According to r²SCAN, MnCu4Te3Se (Cm) has a formation energy of -0.2 eV per atom.

According to GGA-PBEsol, GaPdMg (P-62m) has a formation energy of -0.6 eV per atom.

At the PBEsol+D3(BJ) level, Al8P5Bi3 (Pm) (remark: doubtful: it includes the strain energy of another functional's geometry) shows a formation energy of -0.2 eV per atom.

At the HSE level, Rb2AgRhCl6 (P-3m1) shows a formation energy of -1.3 eV per atom.

According to GGA-PBEsol, SnTi5 (Cmmm) has a formation energy of -0.2 eV per atom.

According to SCAN+rVV10, Bi5Ba (Immm) (remark: doubtful: it includes the strain energy of another functional's geometry) has a formation energy of -0.3 eV per atom.

At the GGA-PBEsol level, InSbO3 (R3m) shows a formation energy of -1.4 eV per atom.

According to TPSS, Ir4Ta2ScYSbP3 (Pm) (remark: doubtful: it includes the strain energy of another functional's geometry) has a formation energy of -0.6 eV per atom.

At the LDA level, AuAsTe (Cm) (remark: doubtful: it includes the strain energy of another functional's geometry) shows a formation energy of 0.0 eV per atom.

According to r²SCAN, BaSbP2 (C2/m) has a formation energy of -0.7 eV per atom.

At the SevenNet-0 (machine-learned potential) level, Ir2Y5LaO14 (C2/m) shows a formation energy of -2.7 eV per atom.

According to HSE, Ru2GeSi (Fm-3m) (remark: doubtful: it includes the strain energy of another functional's geometry) has a formation energy of -0.6 eV per atom.

At the HSE06+D3(BJ) level, Bi2Sb4SeTe8 (C2/m) (remark: doubtful: it includes the strain energy of another functional's geometry) shows a formation energy of -0.2 eV per atom.

At the OFR2 level, Co2NbTa (P2_1/m) (remark: doubtful: it includes the strain energy of another functional's geometry) shows a formation energy of -0.2 eV per atom.

At the SG4 level, RuSe2 (C2/m) (remark: doubtful: it includes the strain energy of another functional's geometry) shows a formation energy of -0.4 eV per atom. Experiment gives RuSe2 (Pa-3) a formation enthalpy of -175.3 kJ/mol (298 K).

According to PET-OMAD-S (machine-learned potential), In2B4SbAs5 (Cm) has a formation energy of 0.2 eV per atom.

At the r²SCAN+rVV10 level, NiIrTiSc (F-43m) shows a formation energy of -0.7 eV per atom.

At the r²SCAN+rVV10 level, CuGe2P3 (Imm2) shows a formation energy of -0.1 eV per atom.

At the mBEEF level, ZrCu2S3 (C2/m) (remark: doubtful: it includes the strain energy of another functional's geometry) shows a formation energy of -1.0 eV per atom.

According to r²SCAN, Pb3Mg2Se3S2 (Imm2) has a formation energy of -0.9 eV per atom.

According to r²SCAN+D3(BJ), PbMgBa6O2 (Fm-3m) has a formation energy of -1.4 eV per atom.

At the MACE-MPA-0 (machine-learned potential) level, ZrHf2S3Se3 (Cm) (remark: doubtful: it includes the strain energy of another functional's geometry) shows a formation energy of -1.5 eV per atom.

At the rev-vdW-DF2 level, Sc2Ru3Al (Cmmm) (remark: doubtful: it includes the strain energy of another functional's geometry) shows a formation energy of -0.6 eV per atom.

At the vdW-DF-C09 level, PtMg2Sr (Cmcm) (remark: doubtful: it includes the strain energy of another functional's geometry) shows a formation energy of -0.6 eV per atom.

At the HSE level, Zn2AgHf2 (P4/mbm) (remark: doubtful: it includes the strain energy of another functional's geometry) shows a formation energy of -0.1 eV per atom.

At the PET-OMAD-S (machine-learned potential) level, LiBaSr3B3N6 (R-3m) shows a formation energy of -1.1 eV per atom.

According to r²SCAN, Cs3RbTe2Cl8Br4 (P-4m2) has a formation energy of -1.5 eV per atom.

At the r²SCAN level, AlGaS2Se (Cmc2_1) (remark: doubtful: it includes the strain energy of another functional's geometry) shows a formation energy of -0.9 eV per atom.

At the r²SCAN level, Al2NiY (Cmcm) shows a formation energy of -0.7 eV per atom.

At the r²SCAN+SOC level, Au2PtMg3 (P4/mmm) (remark: doubtful: it includes the strain energy of another functional's geometry) shows a formation energy of -0.7 eV per atom.

At the PET-MAD-S 1.6 (machine-learned potential) level, RhCaN (P4/mmm) shows a formation energy of -0.8 eV per atom.

According to r²SCAN, RhTeS2 (R-3m) has a formation energy of -0.4 eV per atom.